Simulation summary

1. pristine MgO (100) facet, surface Mg atom (bonded to 4 O, and to 2 F of the adsorbate; 0.2 Å above the adsorbate-free surface's top heavy atom) beside reacted F2 (split into 2 × F (on Mg)), at a coverage of 0.71/nm²: r2SCAN ΔSCF on r2SCAN+rVV10 geometries (remark: its lab check passed, but had no case like this; its calibration, in a metal, may not carry over; other products may be lower) core-level Mg 2p3/2 binding energy (from the vacuum level of the adsorbate-free surface, calibrated to one measured line) 54.13 eV